Calculated properties

Within r2SCAN+rVV10, GaNa₂PaS₅ in Cmc2₁ is found to have a Ga–S nearest-neighbor distance of 2.15 Å, a Pa–S nearest-neighbor distance of 2.47 Å and a Na–S nearest-neighbor distance of 2.82 Å.
C30H24N4O2 in P1 was studied in r2SCAN+rVV10, where its H–O nearest-neighbor distance equals 0.99 Å, its H–N nearest-neighbor distance equals 1.03 Å, its C–H nearest-neighbor distance equals 1.08 Å, its C–O nearest-neighbor distance equals 1.26 Å, its C–N nearest-neighbor distance equals 1.32 Å and its NN C–C separation equals 1.38 Å.
Cr₄GeS₈ in F4̄3m was studied in r2SCAN, where its Ge–S nearest-neighbor distance equals 2.28 Å and its Cr–S nearest-neighbor distance equals 2.32 Å.
Within r2SCAN+rVV10, Na4BiSb3Te8 in R-3m is found to have a Sb–Te nearest-neighbor distance of 3.08 Å, a Bi–Te nearest-neighbor distance of 3.13 Å and a Na–Te nearest-neighbor distance of 3.19 Å.
Within r2SCAN+rVV10, C₁₂H₂₄N₃O₁₂Tb in R3 is found to have a H–O nearest-neighbor distance of 0.99 Å, a N–H nearest-neighbor distance of 1.02 Å, a H–C nearest-neighbor distance of 1.09 Å, a C–O nearest-neighbor distance of 1.25 Å and a Tb–O nearest-neighbor distance of 2.33 Å.
Within r2SCAN+U+rVV10, Br₆NiSr₂ in P2₁/c is found to have a Ni–Br nearest-neighbor distance of 2.53 Å and a Sr–Br nearest-neighbor distance of 3.04 Å.
Within r2SCAN+rVV10, Au2SeCl2 in P-1 is found to have an Au–Cl nearest-neighbor distance of 2.37 Å and an Au–Se nearest-neighbor distance of 2.43 Å.
Fe₄Ge₂Hf in P4₂/mnm was studied in r2SCAN, where its NN Fe–Fe separation equals 2.42 Å, its Fe–Ge nearest-neighbor distance equals 2.43 Å and its Hf–Ge nearest-neighbor distance equals 2.87 Å.
Within r2SCAN, AsKNa₂O₄ in I4̄2m is found to have an As–O nearest-neighbor distance of 1.70 Å, a Na–O nearest-neighbor distance of 2.28 Å and a K–O nearest-neighbor distance of 2.81 Å.
Ce₂Ir₃Si₅ in Ibam was studied in r2SCAN, where its Ir–Si nearest-neighbor distance equals 2.37 Å and its Ce–Si nearest-neighbor distance equals 2.99 Å.
Nb₅TaW₆ in Immm was studied in r2SCAN, where its Nb–W nearest-neighbor distance equals 2.79 Å and its Ta–W nearest-neighbor distance equals 2.80 Å.
Within r2SCAN+U, CKLiMnO₇P in P2₁ is found to have a C–O nearest-neighbor distance of 1.26 Å, a P–O nearest-neighbor distance of 1.51 Å, a Li–O nearest-neighbor distance of 1.86 Å, a Mn–O nearest-neighbor distance of 1.89 Å and a K–O nearest-neighbor distance of 2.67 Å.
Within r2SCAN, ClF₄LiNp in C2/m is found to have a Li–F nearest-neighbor distance of 1.82 Å, a Np–F nearest-neighbor distance of 2.12 Å and a Np–Cl nearest-neighbor distance of 2.74 Å.
Within r2SCAN+rVV10, C₁₂H₂₆O₂ in P2₁/c is found to have a H–O nearest-neighbor distance of 0.98 Å and a C–H nearest-neighbor distance of 1.09 Å.
Within r2SCAN+rVV10, GaS₃Te in P2₁/c is found to have a Ga–S nearest-neighbor distance of 2.23 Å and a Te–S nearest-neighbor distance of 2.38 Å.
P₆Pd₆Sr₅ in Pmma was studied in r2SCAN, where its NN P–P separation equals 2.25 Å, its Pd–P nearest-neighbor distance equals 2.38 Å, its Sr–Pd nearest-neighbor distance equals 3.17 Å and its Sr–P nearest-neighbor distance equals 3.21 Å.